First-principles data

film of crystalline PtRh on a-Al2O3, interfacial oxygen 7 nm⁻² by DFT (r2SCAN) (remark: a learned potential made the glass) => Φm,vac (separated metal slab) 6.336 eV, unrelaxed work of adhesion 1.537 J/m2
film of crystalline HfVN2 on a-ZrO2 by DFT (r2SCAN) (remark: a learned potential made the glass) => Φm,vac (separated metal slab) 2.979 eV, unrelaxed work of adhesion 2.714 J/m2
film of crystalline Zr3Ti on a-Al2O3, interfacial oxygen 2 nm⁻² by DFT (r2SCAN) (remark: a learned potential made the glass) => Φm,vac (separated metal slab) 3.672 eV, unrelaxed work of adhesion 3.149 J/m2
film of largely disordered CaIr on a-Al2O3, interfacial oxygen 2 nm⁻² by DFT (r2SCAN) (remark: a learned potential made the glass) => Φm,vac (separated metal slab) 2.851 eV, unrelaxed work of adhesion 3.143 J/m2
film of TiW on a-Al2O3 by DFT (r2SCAN) (remark: a learned potential made the glass) => Φm,vac (separated metal slab) 3.509 eV, unrelaxed work of adhesion 3.388 J/m2
film of crystalline HfC on a-Al2O3, interfacial oxygen 7 nm⁻² by DFT (r2SCAN) (remark: a learned potential made the glass) => Φm,vac (separated metal slab) 4.801 eV
crystalline Mo3HfC4 on amorphous HfO2 with 7 O/nm² between them by DFT (r2SCAN) (remark: a learned potential made the glass) => Φm,vac (separated metal slab) 5.409 eV
film of crystalline W3YN4 on a-Al2O3 by DFT (r2SCAN) (remark: a learned potential made the glass) => Φm,vac (separated metal slab) 2.900 eV, unrelaxed work of adhesion 1.641 J/m2
film of BiNi on a-ZrO2 by DFT (r2SCAN) (remark: a learned potential made the glass) => Φm,vac (separated metal slab) 4.054 eV, unrelaxed work of adhesion 0.179 J/m2
film of Ta3Ni on a-Al2O3 by DFT (r2SCAN) (remark: a learned potential made the glass) => Φm,vac (separated metal slab) 4.107 eV, unrelaxed work of adhesion 2.808 J/m2
film of crystalline Ni3Al on a-ZrO2 by DFT (r2SCAN) (remark: a learned potential made the glass) => Φm,vac (separated metal slab) 4.679 eV, unrelaxed work of adhesion 2.009 J/m2
film of crystalline IrTc on a-Al2O3, interfacial oxygen 4.5 nm⁻² by DFT (r2SCAN) (remark: a learned potential made the glass) => Φm,vac (separated metal slab) 5.782 eV, unrelaxed work of adhesion 1.681 J/m2
AlCu on amorphous Al2O3 by DFT (r2SCAN) (remark: a learned potential made the glass) => Φm,vac (separated metal slab) 4.316 eV, unrelaxed work of adhesion 1.439 J/m2
film of largely disordered Tl3Nb on a-HfO2, interfacial oxygen 2 nm⁻² by DFT (r2SCAN) (remark: a learned potential made the glass) => Φm,vac (separated metal slab) 4.227 eV, unrelaxed work of adhesion 1.629 J/m2
film of Sn3Co on a-ZrO2 by DFT (r2SCAN) (remark: a learned potential made the glass) => Φm,vac (separated metal slab) 4.309 eV, unrelaxed work of adhesion 0.370 J/m2
film of crystalline Zr3W on a-ZrO2 by DFT (r2SCAN) (remark: a learned potential made the glass) => Φm,vac (separated metal slab) 3.844 eV, unrelaxed work of adhesion 4.066 J/m2
film of HfW on a-Al2O3 by DFT (r2SCAN) (remark: a learned potential made the glass) => Φm,vac (separated metal slab) 3.505 eV, unrelaxed work of adhesion 3.588 J/m2
film of crystalline Cr on a-ZrO2, interfacial oxygen 4.5 nm⁻² by DFT (r2SCAN) (remark: a learned potential made the glass) => Φm,vac (separated metal slab) 5.183 eV, unrelaxed work of adhesion 2.992 J/m2
crystalline NbTc on amorphous ZrO2 with 7 O/nm² between them by DFT (r2SCAN) (remark: a learned potential made the glass) => Φm,vac (separated metal slab) 5.253 eV, unrelaxed work of adhesion 3.370 J/m2
film of largely disordered TlW on a-ZrO2, interfacial oxygen 7 nm⁻² by DFT (r2SCAN) (remark: a learned potential made the glass) => Φm,vac (separated metal slab) 4.187 eV
crystalline HfAlC2 on amorphous ZrO2 with 7 O/nm² between them by DFT (r2SCAN) (remark: a learned potential made the glass) => Φm,vac (separated metal slab) 5.747 eV
CrMn on amorphous Al2O3 by DFT (r2SCAN) (remark: a learned potential made the glass) => Φm,vac (separated metal slab) 4.042 eV, unrelaxed work of adhesion 2.630 J/m2
film of crystalline Hf3AlC4 on a-Al2O3, interfacial oxygen 2 nm⁻² by DFT (r2SCAN) (remark: a learned potential made the glass) => Φm,vac (separated metal slab) 4.464 eV, unrelaxed work of adhesion 3.262 J/m2
film of crystalline Ti3NbC4 on a-ZrO2 by DFT (r2SCAN) (remark: a learned potential made the glass) => Φm,vac (separated metal slab) 3.856 eV, unrelaxed work of adhesion 1.586 J/m2
CuFe on amorphous Al2O3 by DFT (r2SCAN) (remark: a learned potential made the glass) => Φm,vac (separated metal slab) 4.267 eV, unrelaxed work of adhesion 1.051 J/m2
film of CdRu on a-Al2O3 by DFT (r2SCAN) (remark: a learned potential made the glass) => Φm,vac (separated metal slab) 3.874 eV, unrelaxed work of adhesion 0.615 J/m2
film of largely disordered Be3Al on a-HfO2 by DFT (r2SCAN) (remark: a learned potential made the glass) => Φm,vac (separated metal slab) 4.204 eV, unrelaxed work of adhesion 2.623 J/m2
crystalline Nb3TaC4 on amorphous HfO2 with 2 O/nm² between them by DFT (r2SCAN) (remark: a learned potential made the glass) => Φm,vac (separated metal slab) 5.486 eV, unrelaxed work of adhesion 3.492 J/m2
crystalline Hf3WN4 on amorphous ZrO2 with 4.5 O/nm² between them by DFT (r2SCAN) (remark: a learned potential made the glass) => Φm,vac (separated metal slab) 5.650 eV
film of crystalline Ag3Au on a-HfO2 by DFT (r2SCAN) (remark: a learned potential made the glass) => Φm,vac (separated metal slab) 4.641 eV, unrelaxed work of adhesion 0.521 J/m2
film of crystalline AlW on a-Al2O3, interfacial oxygen 4.5 nm⁻² by DFT (r2SCAN) (remark: a learned potential made the glass) => Φm,vac (separated metal slab) 4.644 eV, unrelaxed work of adhesion 2.305 J/m2
film of crystalline HfNbN2 on a-HfO2, interfacial oxygen 7 nm⁻² by DFT (r2SCAN) (remark: a learned potential made the glass) => Φm,vac (separated metal slab) 5.686 eV